According to r²SCAN, Mg2Zn3O5 [Cm] (-1% biaxial strain parallel to (001)) has a longest Mg bond length in the first coordination shell of 1.963 Å and an out-of-plane strain ε⊥ for the (001) orientation of 1.314 %. According to PBE, MgZnSSe [Pmm2] ([001] axis strained uniaxially by +1%) has a longest Mg bond length in the first coordination shell of 2.567 Å and a mean transverse normal strain of -0.377 %. At the PBEsol level, Mg3Mn4O7 [Immm] (-3.6% biaxial strain in the (100) plane) shows a longest Mg bond length in the first coordination shell of 2.169 Å and an out-of-plane strain ε⊥ for the (100) orientation of 2.674 %. According to PBEsol, Li4BaMgSi2 [Pmm2] has a longest Mg bond length in the first coordination shell of 3.448 Å. According to PBEsol, α-magnesium orthosilicate (at 1.5 GPa) has a longest Mg bond length in the first coordination shell of 2.197 Å and a volume strain εV of -1.156 %. According to PBEsol, MgZn5O6 [C222] has a longest Mg bond length in the first coordination shell of 1.966 Å. At the PBE level, thortveitite-type magnesium pyroarsenate (-2% biaxial strain parallel to (001)) shows a longest Mg bond length in the first coordination shell of 2.181 Å and an out-of-plane strain ε⊥ for the (001) orientation of 1.811 %. According to PBEsol, MgCdSSe [Pmm2] has a longest Mg bond length in the first coordination shell of 2.559 Å. At the r2SCAN+D3(BJ) level, MgCd2SnO4 [Amm2] shows a longest Mg bond length in the first coordination shell of 2.038 Å. At the PBEsol level, MgZnSi2O6 [Cm] (+0.5% biaxial strain parallel to (100)) shows a longest Mg bond length in the first coordination shell of 2.268 Å and an out-of-plane strain ε⊥ for the (100) orientation of -0.712 %. According to PBEsol, MgSiO3 [C2/m] (+1.5% biaxial strain in the (001) plane) has a longest Mg bond length in the first coordination shell of 2.288 Å and an out-of-plane strain ε⊥ for the (001) orientation of -0.528 %. At the PBEsol level, MgTiGeO5 [Amm2] (+4.5% biaxial strain parallel to (100)) shows a longest Mg bond length in the first coordination shell of 2.229 Å and an out-of-plane strain ε⊥ for the (100) orientation of -2.793 %. At the PBE+D3(BJ) level, MgZnCl4 [C2/m] (+1.2% biaxial strain parallel to (100)) shows a longest Mg bond length in the first coordination shell of 2.510 Å and an out-of-plane strain ε⊥ for the (100) orientation of -0.768 %. According to r²SCAN, AgMg2GaSe4 [Pmn21] (+3.6% biaxial strain parallel to (010)) has a longest Mg bond length in the first coordination shell of 2.629 Å and an out-of-plane strain ε⊥ for the (010) orientation of -3.709 %. According to PBEsol, MgAgN [Pnma] ([100] axis strained uniaxially by +0.8%) has a longest Mg bond length in the first coordination shell of 2.226 Å and a mean transverse normal strain of -0.325 %. According to PBEsol, MgZnO2 [C2] ([010] axis strained uniaxially by +1.5%) has a longest Mg bond length in the first coordination shell of 1.977 Å and a mean transverse normal strain of -0.634 %. At the PBE level, Mg14SiBi [Amm2] (-1.5% biaxial strain parallel to (001)) shows a longest Mg bond length in the first coordination shell of 3.314 Å and an out-of-plane strain ε⊥ for the (001) orientation of 1.708 %. According to PBE, Mg3Zn2O5 [C2/m] (-0.8% biaxial strain parallel to (001)) has a longest Mg bond length in the first coordination shell of 2.148 Å and an out-of-plane strain ε⊥ for the (001) orientation of 0.629 %. According to PBEsol, Mg3Zn3W2N8 [Pm] (-1.5% biaxial strain in the (001) plane) has a longest Mg bond length in the first coordination shell of 2.095 Å and an out-of-plane strain ε⊥ for the (001) orientation of 1.383 %. At the PBE level, MgZn2HgSe4 [Pmm2] (+1% biaxial strain in the (001) plane) shows a longest Mg bond length in the first coordination shell of 2.592 Å and an out-of-plane strain ε⊥ for the (001) orientation of -1.226 %. At the PBEsol level, MgPb [Pmma] shows a longest Mg bond length in the first coordination shell of 3.846 Å. According to PBE, MgZn2O3 [Imm2] has a longest Mg bond length in the first coordination shell of 1.987 Å. According to r²SCAN, wurtzite-stannite MgCu2SiSe4 ([100] axis strained uniaxially by -4.5%) has a longest Mg bond length in the first coordination shell of 2.577 Å and a mean transverse normal strain of 1.468 %. At the PBEsol level, magnesium chromate [Cmcm] ([001] axis strained uniaxially by +2%) shows a longest Mg bond length in the first coordination shell of 2.116 Å and a mean transverse normal strain of -0.342 %.